Computed values

Compound; System; Method; Remark; Result
Co2FeAl(100) contact on NaLuS2(10-14); -; r²SCAN+rVV10 with HSE06 band edges; this method failed a lab check: a barrier's change between two metals on one substrate; "n-type barrier height 0.77 eV; p-type barrier height 2.48 eV"
RuO2(101) grown on IrSi(011); -; r²SCAN+rVV10; -; "interfacial work of separation 2.21 J m⁻²; minimum distance across the interface d_min 1.64 Å; work function of RuO2 minus that of IrSi 0.35 eV"
Zr5Ge3/ZnO(0001); -; r²SCAN with HSE06 band edges; this method failed its lab check; "n-type barrier height -1.32 eV; p-type barrier height 3.82 eV"
HfB2 on CdS(0001); -; r2SCAN meta-GGA; -; interfacial energy γ 0.02 J m⁻²
GaN covered by amorphous P0.9Tb0.1O2.4; -; dielectric-dependent PBE0; "a learned potential made the glass; 4f levels left out"; calculated energy gap of the insulator 9.172 eV
InAs covered by amorphous Zr0.9Sc0.1O1.95; -; r2SCAN meta-GGA; "a learned potential made the glass; this method failed its lab check"; "insulator density 5.049 g/cc; electronic dielectric constant of the gate insulator 4.449"
Pt(001) on Li2CO3(001) (zabuyelite structure); -; r²SCAN+rVV10 with HSE06 band edges; -; n-type barrier height 4.85 eV
AlInP2(112) [zincblende (110)] grown on CdZnTe2(100) [zincblende (110)]; -; r²SCAN+rVV10; -; "interfacial work of separation 0.47 J m⁻²; minimum distance across the interface d_min 2.49 Å; interfacial dipole shift 0.12 eV"
As in place of Ge or Si at the interface of CoSi2(001) on Si0.5Ge0.5(001); 1.62×10¹⁴ per cm²; r2SCAN meta-GGA; "a nearly equal site gives another shift; the contact is strongly strained; an idealized interface; this method failed its lab check"; "impurity energy on the Si sublattice in the first atomic plane of CoSi2, referenced to the principal interfacial site 0.00 eV; energy at the Si site in bulk CoSi2 relative to the main interface site 0.71 eV"
cubic ZnS(110) grown on SiGe(110); -; r²SCAN+rVV10; not checked against measurements; "valence band step from SiGe to ZnS -1.79 eV; conduction band step from SiGe to ZnS 0.23 eV"
Bi2Ir2O7(100) contact on SiO2(100) [I-42d]; -; r²SCAN+rVV10 with HSE06 band edges; this method failed a lab check: a barrier's change between two metals on one substrate; "n-type barrier height 3.58 eV; p-type barrier height 4.25 eV"
Al(110) grown on BaB2Se6(001); -; r²SCAN+rVV10; -; "minimum distance across the interface d_min 2.42 Å; interfacial dipole shift -0.42 eV"